Compound	Symmetry	System	Theory	Result
rhombohedral Pb₂ScBiO₆ (lead scandium bismuth oxide)	R3̄	-	hybrid DFT (HSE06)	ΔH_f -1.62 eV/atom
CsNiBr3	P63/mmc	(11-20) surface, 7.4 Å film	DFT (LDA)	magnetization M 0.40 μB per atom
Y4N2STe2	C2/m	(010) surface, 7.9 Å film	hybrid DFT (HSE06)	surface energy 0.96 J/m^2
La2ZnPtO6	R-3	(11-20) surface, 8.5 Å film	DFT (r2SCAN)	ionization potential 5.68 eV
monoclinic NiV₂O₆ (nickel vanadium oxide)	C2/c	(0 0 1) surface, 5.3 Å thick film	DFT (r2SCAN)	highest spin magnetic moment among all atomic sites 1.628 μB
L12 Ni3Ge	Pm-3m	-	SG4	DOS within ~0.4 eV of E_F 0.697 states/eV per atom
rhombohedral Sn₂Ge₄Te₇	R3̄m	-	rVV10	DOS within ~0.4 eV of E_F 0.477 states/eV per atom
CaLa3Rh4Sn8	Cm	-	PET-OMat-S (machine-learned potential)	ΔH_f -0.74 eV/atom